DFT results

bare Ru(0001) versus AlN(0001), with NH2 on three in four of the top Al atoms and NH3 on the rest, initial uptake of bis(ethylcyclopentadienyl)ruthenium after the inhibitor butanal (100 Pa; a full layer wherever it stays), precursor at 10 Pa by transition-state theory on r2SCAN+rVV10 (no better than guessing on published processes) (remark: this method missed its lab check on sticking probabilities; first steps on ideal surfaces, not a film's selectivity; this approach missed its lab check on selectivity; uptake on AlN is rough; uptake on Ru(0001) is rough) -> log10 of the ratio of the uptake rate on Ru(0001) to that on AlN at 150 °C 24.2, log10 of the ratio of the uptake rate on Ru(0001) to that on AlN at 250 °C 19.3, log10 of the ratio of the uptake rate on Ru(0001) to that on AlN at 350 °C 16.1